Relaxed structures from a DFT study of Co substituting for Cu at the coincidence interface of Al-terminated θ-CuAl2(001) with Ti(0001)

They can include metastable forms and reference structures, such as a clean host or a free molecule. Learned potentials proposed many of the starting structures, and made any amorphous part.

A slab (Al60CoCu29Ti60, net moment 6.2 μB), relaxed in r2SCAN with the first 33 atoms held:
150
Lattice="6.0007 6.0007 0 -12.0015 6.0007 0 0 0 32.61" pbc="T T F"
Ti -7.492 8.605 13.248
Ti 0.922 6.165 13.272
Ti -0.301 1.353 13.446
Ti -3.84 4.972 13.382
Ti 3.599 5.186 13.503
Ti -0.138 8.637 13.491
Ti -2.746 9.723 13.536
Ti -0.957 4.064 13.693
Ti -9.323 6.45 13.74
Ti -4.796 7.582 13.754
Ti 1.766 3.114 14.02
Ti -6.548 5.341 14.112
Ti -2.065 6.854 14.126
Ti -3.009 1.9 14.181
Ti -5.499 10.45 14.173
Cu -2.578 4.207 15.581
Cu 0.561 7.338 15.555
Cu -8.02 9.751 15.587
Al -4.906 3.702 15.719
Cu -11.01 6.674 15.705
Al -6.831 7.6 15.739
Al 1.985 5.353 15.826
Al -0.518 2.738 15.978
Al -9.131 5.097 15.972
Al 4.624 6.164 15.962
Al -4.099 6.186 16.127
Cu -3.94 8.69 16.074
Al -1.425 8.85 16.081
Al -0.828 5.589 16.41
Cu -6.556 5.29 16.787
Al -9.556 8.259 16.788
Al -5.887 10.033 16.922
Al -3.26 1.994 16.977
Co -5.21 7.179 5.317
Ti -2.234 5.555 6.419
Ti -6.994 4.299 6.636
Ti 1.335 1.83 6.669
Ti 0.672 4.71 6.664
Ti 5.487 5.914 6.694
Ti 2.501 6.745 6.669
Ti -7.607 7.062 6.67
Ti -3.116 8.291 6.658
Ti -5.806 9.036 6.686
Ti -3.963 3.593 6.812
Ti -1.302 2.508 7.02
Ti -9.682 4.967 7.028
Ti 3.471 3.698 7.079
Ti -0.182 7.323 7.085
Ti -4.884 6.182 7.284
Ti -1.059 4.478 8.828
Ti 3.824 5.665 8.85
Ti -5.758 3.289 8.891
Ti 1.502 3.364 8.928
Ti -9.385 6.878 8.894
Ti -2.149 6.97 8.93
Ti -3.232 2.175 9.01
Ti -6.879 5.771 9.038
Ti -5.643 10.626 8.967
Ti -4.582 8.131 9.076
Ti 1.144 6.021 9.162
Ti -2.436 9.648 9.186
Ti -0.078 1.268 9.256
Ti -7.23 8.435 9.267
Ti -3.657 4.799 9.442
Ti 3.297 3.908 11.032
Ti -0.288 7.492 10.957
Ti -1.493 2.716 11.221
Ti -9.859 5.071 11.182
Ti -5.09 6.335 11.213
Ti 2.931 6.577 11.376
Ti -6.7 4.162 11.453
Ti 0.686 4.222 11.462
Ti -1.802 5.378 11.458
Ti -7.73 6.638 11.491
Ti -10.254 7.722 11.472
Ti -5.449 9.004 11.509
Ti -6.539 11.453 11.508
Ti -4.178 2.997 11.573
Ti -2.926 7.874 11.598
Cu 3.396 4.49 17.811
Cu -5.535 7.424 17.825
Cu 0.262 1.409 17.888
Cu -2.711 4.448 17.914
Cu 0.313 7.397 17.9
Cu -2.451 10.146 17.99
Al -9.611 6.309 18.86
Al -7.684 8.319 18.94
Al -1.668 2.402 19.143
Al -4.704 3.424 19.116
Al 1.28 3.48 19.051
Al -3.663 6.408 19.117
Al 2.369 6.4 19.134
Al -4.549 9.357 19.109
Al -6.604 5.389 19.235
Al -0.655 5.385 19.166
Al -1.694 8.241 19.239
Al -6.548 11.337 19.16
Cu 3.373 4.374 20.215
Cu 0.381 1.39 20.251
Cu -8.653 4.411 20.346
Cu -2.671 4.395 20.321
Cu -5.668 7.437 20.276
Cu 0.369 7.399 20.31
Al -9.614 8.371 21.431
Al -6.617 9.449 21.449
Al -3.605 2.357 21.514
Al -6.606 3.451 21.538
Al -0.607 3.459 21.497
Al 1.302 5.342 21.474
Al -10.685 5.366 21.477
Al -4.715 5.368 21.508
Al -1.703 6.446 21.522
Al 4.299 6.445 21.452
Al -7.716 6.467 21.52
Al -3.601 8.346 21.536
Cu 0.342 1.402 22.654
Cu -8.666 4.411 22.74
Cu -2.657 4.404 22.726
Cu 3.347 4.41 22.668
Cu -5.654 7.407 22.687
Cu 0.339 7.41 22.707
Al -7.752 8.356 23.747
Al -6.612 11.334 23.749
Al 1.318 3.459 23.757
Al 2.427 6.456 23.755
Al -1.67 2.349 23.872
Al -4.703 3.449 23.898
Al -6.615 5.378 23.894
Al -0.582 5.366 23.866
Al -9.657 6.46 23.886
Al -3.605 6.462 23.871
Al -1.702 8.367 23.898
Al -4.729 9.445 23.867
Cu 0.333 1.396 25.141
Cu -8.697 4.447 25.221
Cu -2.625 4.364 25.198
Cu -5.688 7.444 25.157
Cu 0.364 7.381 25.173
Al -0.397 3.575 26.044
Al 1.577 5.325 26.047
Al -3.476 2.161 26.056
Al 2.367 2.58 26.081
Al -6.56 3.503 26.13
Al -4.726 5.361 26.128
Al 4.29 6.207 26.053
Al -1.739 6.479 26.118
Al -7.834 6.649 26.059
Al -3.582 8.312 26.113
Al -6.913 9.479 26.051
Al -4.932 11.221 26.054

A slab (Al60CoCu29Ti60, net moment 8.7 μB), relaxed in r2SCAN with the first 33 atoms held:
150
Lattice="6.0007 6.0007 0 -12.0015 6.0007 0 0 0 32.61" pbc="T T F"
Ti -7.492 8.605 13.248
Ti 0.922 6.165 13.272
Ti -0.301 1.353 13.446
Ti -3.84 4.972 13.382
Ti 3.599 5.186 13.503
Ti -0.138 8.637 13.491
Ti -2.746 9.723 13.536
Ti -0.957 4.064 13.693
Ti -9.323 6.45 13.74
Ti -4.796 7.582 13.754
Ti 1.766 3.114 14.02
Ti -6.548 5.341 14.112
Ti -2.065 6.854 14.126
Ti -3.009 1.9 14.181
Ti -5.499 10.45 14.173
Cu -2.578 4.207 15.581
Cu 0.561 7.338 15.555
Cu -8.02 9.751 15.587
Al -4.906 3.702 15.719
Cu -11.01 6.674 15.705
Al -6.831 7.6 15.739
Al 1.985 5.353 15.826
Al -0.518 2.738 15.978
Al -9.131 5.097 15.972
Al 4.624 6.164 15.962
Al -4.099 6.186 16.127
Cu -3.94 8.69 16.074
Al -1.425 8.85 16.081
Al -0.828 5.589 16.41
Cu -6.556 5.29 16.787
Al -9.556 8.259 16.788
Al -5.887 10.033 16.922
Al -3.26 1.994 16.977
Co -7.614 9.56 5.235
Ti 5.338 5.686 6.541
Ti -7.055 4.284 6.624
Ti 0.577 4.629 6.637
Ti -2.234 5.499 6.598
Ti 2.575 6.57 6.647
Ti -7.834 7.21 6.649
Ti 1.296 1.708 6.707
Ti -4.091 3.509 6.736
Ti -2.984 8.309 6.716
Ti -5.876 8.993 6.717
Ti -1.363 2.484 7.028
Ti -9.692 4.949 7.014
Ti -4.92 6.167 7.101
Ti -0.145 7.35 7.107
Ti 3.393 3.744 7.183
Ti -5.794 3.31 8.897
Ti -1.058 4.444 8.891
Ti 3.832 5.695 8.943
Ti -6.846 5.823 8.922
Ti -5.623 10.632 8.939
Ti -3.288 2.18 8.971
Ti 1.454 3.332 8.961
Ti -9.38 6.855 8.95
Ti -2.093 6.98 8.967
Ti -4.573 8.072 8.985
Ti 1.144 5.991 9.144
Ti -0.084 1.245 9.234
Ti -2.463 9.681 9.19
Ti -3.676 4.851 9.323
Ti -7.224 8.455 9.293
Ti 3.278 3.901 11.038
Ti -0.271 7.488 10.967
Ti -1.509 2.693 11.209
Ti -9.877 5.062 11.229
Ti -5.09 6.323 11.213
Ti -6.716 4.164 11.437
Ti 2.904 6.589 11.39
Ti -4.183 3.039 11.537
Ti 0.666 4.219 11.466
Ti -1.826 5.373 11.465
Ti -7.731 6.631 11.469
Ti -10.266 7.716 11.495
Ti -5.441 8.992 11.488
Ti -6.55 11.449 11.505
Ti -2.922 7.877 11.586
Cu 3.397 4.489 17.811
Cu -5.534 7.423 17.824
Cu 0.262 1.409 17.888
Cu -2.709 4.447 17.915
Cu 0.313 7.397 17.9
Cu -2.45 10.145 17.989
Al -9.611 6.309 18.86
Al -7.684 8.319 18.94
Al -1.668 2.401 19.144
Al -4.701 3.423 19.116
Al 1.28 3.48 19.052
Al -3.662 6.407 19.116
Al 2.369 6.399 19.134
Al -4.548 9.356 19.109
Al -6.603 5.388 19.235
Al -0.654 5.385 19.166
Al -1.693 8.241 19.24
Al -6.547 11.336 19.16
Cu 3.374 4.373 20.215
Cu 0.382 1.389 20.251
Cu -8.652 4.41 20.345
Cu -2.67 4.395 20.321
Cu -5.667 7.436 20.276
Cu 0.37 7.399 20.31
Al -9.613 8.37 21.431
Al -6.615 9.448 21.449
Al -3.604 2.356 21.515
Al -6.605 3.451 21.538
Al -0.606 3.458 21.497
Al 1.303 5.342 21.474
Al -10.684 5.365 21.477
Al -4.714 5.367 21.508
Al -1.702 6.446 21.522
Al 4.3 6.445 21.452
Al -7.714 6.466 21.52
Al -3.601 8.346 21.536
Cu 0.343 1.401 22.654
Cu -8.665 4.411 22.74
Cu -2.656 4.404 22.726
Cu 3.348 4.41 22.668
Cu -5.652 7.407 22.688
Cu 0.341 7.409 22.707
Al -7.75 8.356 23.747
Al -6.612 11.334 23.749
Al 1.32 3.458 23.758
Al 2.428 6.455 23.755
Al -1.669 2.348 23.872
Al -4.701 3.448 23.899
Al -6.614 5.377 23.894
Al -0.58 5.365 23.867
Al -9.656 6.46 23.885
Al -3.604 6.462 23.872
Al -1.701 8.366 23.898
Al -4.728 9.444 23.867
Cu 0.334 1.396 25.141
Cu -8.695 4.447 25.221
Cu -2.624 4.363 25.198
Cu -5.686 7.443 25.157
Cu 0.366 7.38 25.172
Al -0.397 3.574 26.044
Al 1.579 5.323 26.047
Al -3.474 2.16 26.056
Al 2.367 2.579 26.082
Al -6.559 3.501 26.131
Al -4.725 5.36 26.128
Al 4.291 6.206 26.054
Al -1.737 6.479 26.118
Al -7.833 6.65 26.058
Al -3.58 8.312 26.113
Al -6.911 9.479 26.051
Al -4.93 11.222 26.054

A slab (Al60CoCu29Ti60, net moment 2.4 μB), relaxed in r2SCAN with the first 33 atoms held:
150
Lattice="6.0007 6.0007 0 -12.0015 6.0007 0 0 0 32.61" pbc="T T F"
Ti -7.492 8.605 13.248
Ti 0.922 6.165 13.272
Ti -0.301 1.353 13.446
Ti -3.84 4.972 13.382
Ti 3.599 5.186 13.503
Ti -0.138 8.637 13.491
Ti -2.746 9.723 13.536
Ti -0.957 4.064 13.693
Ti -9.323 6.45 13.74
Ti -4.796 7.582 13.754
Ti 1.766 3.114 14.02
Ti -6.548 5.341 14.112
Ti -2.065 6.854 14.126
Ti -3.009 1.9 14.181
Ti -5.499 10.45 14.173
Cu -2.578 4.207 15.581
Cu 0.561 7.338 15.555
Cu -8.02 9.751 15.587
Al -4.906 3.702 15.719
Cu -11.01 6.674 15.705
Al -6.831 7.6 15.739
Al 1.985 5.353 15.826
Al -0.518 2.738 15.978
Al -9.131 5.097 15.972
Al 4.624 6.164 15.962
Al -4.099 6.186 16.127
Cu -3.94 8.69 16.074
Al -1.425 8.85 16.081
Al -0.828 5.589 16.41
Cu -6.556 5.29 16.787
Al -9.556 8.259 16.788
Al -5.887 10.033 16.922
Al -3.26 1.994 16.977
Co -1.138 1.651 5.227
Ti 1.22 1.801 6.623
Ti 2.686 6.698 6.559
Ti -4.087 3.5 6.71
Ti -7.066 4.23 6.664
Ti 0.618 4.651 6.66
Ti -2.253 5.414 6.693
Ti 5.425 5.884 6.694
Ti -7.867 7.098 6.667
Ti -2.995 8.288 6.729
Ti -5.904 8.959 6.72
Ti 3.433 3.709 7.014
Ti -9.716 4.918 7.02
Ti -4.912 6.125 7.104
Ti -0.118 7.346 7.104
Ti -1.342 2.601 7.192
Ti -5.785 3.327 8.904
Ti 1.51 3.34 8.912
Ti 3.798 5.644 8.876
Ti -6.866 5.817 8.93
Ti -9.432 6.832 8.912
Ti -3.3 2.185 9.01
Ti -0.987 4.527 8.983
Ti -2.095 7.004 8.97
Ti -4.599 8.055 8.975
Ti -5.634 10.582 8.953
Ti 1.168 6.016 9.16
Ti -7.277 8.457 9.224
Ti -2.478 9.679 9.199
Ti -0.089 1.234 9.311
Ti -3.641 4.847 9.315
Ti 3.288 3.896 11.049
Ti -0.268 7.493 10.967
Ti -1.51 2.725 11.196
Ti -9.888 5.06 11.235
Ti -5.092 6.307 11.21
Ti -6.728 4.166 11.444
Ti 2.924 6.59 11.382
Ti -4.183 3.044 11.54
Ti 0.68 4.221 11.472
Ti -1.818 5.394 11.497
Ti -7.737 6.638 11.459
Ti -10.259 7.715 11.477
Ti -5.463 8.973 11.469
Ti -6.552 11.43 11.513
Ti -2.935 7.881 11.586
Cu 3.396 4.489 17.811
Cu -5.535 7.423 17.825
Cu 0.262 1.409 17.888
Cu -2.71 4.448 17.915
Cu 0.314 7.396 17.901
Cu -2.45 10.146 17.99
Al -9.611 6.309 18.86
Al -7.684 8.319 18.941
Al -1.667 2.402 19.143
Al -4.702 3.424 19.116
Al 1.28 3.48 19.052
Al -3.662 6.408 19.116
Al 2.37 6.4 19.135
Al -4.549 9.357 19.109
Al -6.603 5.388 19.235
Al -0.654 5.385 19.166
Al -1.693 8.241 19.239
Al -6.548 11.336 19.16
Cu 3.374 4.374 20.215
Cu 0.382 1.389 20.252
Cu -8.652 4.41 20.345
Cu -2.671 4.395 20.321
Cu -5.668 7.436 20.277
Cu 0.37 7.399 20.311
Al -9.613 8.371 21.432
Al -6.616 9.449 21.449
Al -3.604 2.356 21.514
Al -6.606 3.451 21.538
Al -0.606 3.459 21.497
Al 1.303 5.342 21.474
Al -10.684 5.365 21.477
Al -4.714 5.368 21.508
Al -1.702 6.446 21.522
Al 4.299 6.445 21.453
Al -7.715 6.466 21.52
Al -3.601 8.346 21.536
Cu 0.343 1.402 22.654
Cu -8.665 4.411 22.74
Cu -2.656 4.404 22.726
Cu 3.348 4.41 22.669
Cu -5.653 7.407 22.687
Cu 0.34 7.41 22.707
Al -7.751 8.356 23.747
Al -6.611 11.334 23.749
Al 1.319 3.458 23.758
Al 2.428 6.456 23.756
Al -1.669 2.349 23.872
Al -4.702 3.449 23.898
Al -6.614 5.377 23.894
Al -0.581 5.366 23.867
Al -9.656 6.459 23.886
Al -3.604 6.462 23.871
Al -1.701 8.366 23.898
Al -4.728 9.444 23.867
Cu 0.334 1.396 25.141
Cu -8.696 4.447 25.221
Cu -2.624 4.364 25.198
Cu -5.687 7.443 25.157
Cu 0.365 7.381 25.173
Al -0.397 3.575 26.044
Al 1.578 5.324 26.047
Al -3.475 2.161 26.056
Al 2.368 2.579 26.081
Al -6.559 3.503 26.13
Al -4.725 5.361 26.128
Al 4.29 6.207 26.053
Al -1.738 6.479 26.118
Al -7.833 6.648 26.059
Al -3.581 8.312 26.113
Al -6.913 9.479 26.051
Al -4.931 11.221 26.054

A slab (Al60CoCu29Ti60, net moment 9.4 μB), relaxed in r2SCAN with the first 33 atoms held:
150
Lattice="6.0007 6.0007 0 -12.0015 6.0007 0 0 0 32.61" pbc="T T F"
Ti -7.492 8.605 13.248
Ti 0.922 6.165 13.272
Ti -0.301 1.353 13.446
Ti -3.84 4.972 13.382
Ti 3.599 5.186 13.503
Ti -0.138 8.637 13.491
Ti -2.746 9.723 13.536
Ti -0.957 4.064 13.693
Ti -9.323 6.45 13.74
Ti -4.796 7.582 13.754
Ti 1.766 3.114 14.02
Ti -6.548 5.341 14.112
Ti -2.065 6.854 14.126
Ti -3.009 1.9 14.181
Ti -5.499 10.45 14.173
Cu -2.578 4.207 15.581
Cu 0.561 7.338 15.555
Cu -8.02 9.751 15.587
Al -4.906 3.702 15.719
Cu -11.01 6.674 15.705
Al -6.831 7.6 15.739
Al 1.985 5.353 15.826
Al -0.518 2.738 15.978
Al -9.131 5.097 15.972
Al 4.624 6.164 15.962
Al -4.099 6.186 16.127
Cu -3.94 8.69 16.074
Al -1.425 8.85 16.081
Al -0.828 5.589 16.41
Cu -6.556 5.29 16.787
Al -9.556 8.259 16.788
Al -5.887 10.033 16.922
Al -3.26 1.994 16.977
Co 3.105 4.857 5.278
Ti -2.103 5.61 6.455
Ti 5.156 5.81 6.542
Ti -7.002 4.196 6.603
Ti 0.838 4.668 6.63
Ti 2.536 6.785 6.608
Ti -7.853 7.073 6.703
Ti -3.01 8.317 6.688
Ti -5.923 8.985 6.672
Ti 1.287 1.711 6.756
Ti -3.917 3.649 6.801
Ti -9.694 4.948 7.028
Ti -1.298 2.52 7.065
Ti -0.15 7.272 7.097
Ti 3.457 3.727 7.226
Ti -4.87 6.186 7.153
Ti -1.019 4.503 8.836
Ti -5.734 3.291 8.872
Ti -6.823 5.781 8.933
Ti -5.692 10.634 8.88
Ti -3.252 2.201 9.023
Ti 1.471 3.32 8.991
Ti 3.805 5.71 8.967
Ti -9.383 6.834 8.984
Ti -2.111 7 8.958
Ti -4.574 8.127 8.977
Ti 1.162 5.993 9.204
Ti -2.426 9.677 9.18
Ti -0.071 1.24 9.301
Ti -7.211 8.412 9.282
Ti -3.637 4.852 9.362
Ti 3.295 3.896 11.026
Ti -0.276 7.507 10.963
Ti -1.491 2.726 11.197
Ti -9.882 5.051 11.195
Ti -5.077 6.339 11.192
Ti -6.695 4.166 11.433
Ti 2.929 6.594 11.409
Ti 0.688 4.215 11.486
Ti -1.803 5.388 11.462
Ti -7.72 6.614 11.481
Ti -10.243 7.71 11.516
Ti -5.437 8.989 11.489
Ti -6.542 11.432 11.511
Ti -4.177 3.031 11.555
Ti -2.92 7.885 11.588
Cu 3.395 4.49 17.811
Cu -5.536 7.425 17.825
Cu 0.261 1.41 17.888
Cu -2.712 4.449 17.914
Cu 0.31 7.401 17.9
Cu -2.451 10.146 17.99
Al -9.613 6.31 18.859
Al -7.686 8.32 18.941
Al -1.67 2.403 19.144
Al -4.705 3.427 19.116
Al 1.278 3.481 19.051
Al -3.664 6.409 19.116
Al 2.367 6.401 19.133
Al -4.55 9.358 19.109
Al -6.606 5.391 19.235
Al -0.656 5.387 19.166
Al -1.696 8.242 19.241
Al -6.548 11.338 19.159
Cu 3.372 4.375 20.214
Cu 0.38 1.391 20.252
Cu -8.654 4.412 20.346
Cu -2.672 4.397 20.321
Cu -5.669 7.438 20.277
Cu 0.369 7.401 20.31
Al -9.615 8.373 21.431
Al -6.618 9.451 21.449
Al -3.606 2.358 21.515
Al -6.607 3.453 21.538
Al -0.608 3.461 21.497
Al 1.301 5.344 21.474
Al -10.686 5.367 21.477
Al -4.716 5.37 21.508
Al -1.704 6.448 21.522
Al 4.297 6.447 21.452
Al -7.717 6.468 21.52
Al -3.603 8.348 21.537
Cu 0.341 1.404 22.654
Cu -8.667 4.413 22.74
Cu -2.658 4.406 22.726
Cu 3.346 4.412 22.667
Cu -5.655 7.409 22.687
Cu 0.338 7.412 22.707
Al -7.753 8.359 23.748
Al -6.615 11.336 23.749
Al 1.318 3.461 23.757
Al 2.426 6.457 23.756
Al -1.671 2.35 23.872
Al -4.704 3.451 23.898
Al -6.617 5.379 23.894
Al -0.583 5.368 23.867
Al -9.659 6.462 23.886
Al -3.606 6.464 23.871
Al -1.703 8.368 23.898
Al -4.73 9.447 23.867
Cu 0.332 1.398 25.142
Cu -8.698 4.449 25.221
Cu -2.626 4.365 25.198
Cu -5.689 7.445 25.157
Cu 0.363 7.383 25.173
Al -0.398 3.577 26.043
Al 1.575 5.328 26.049
Al -3.477 2.162 26.055
Al 2.366 2.584 26.081
Al -6.562 3.505 26.13
Al -4.727 5.362 26.128
Al 4.288 6.207 26.054
Al -1.74 6.481 26.118
Al -7.836 6.651 26.058
Al -3.583 8.314 26.113
Al -6.913 9.479 26.053
Al -4.934 11.223 26.054
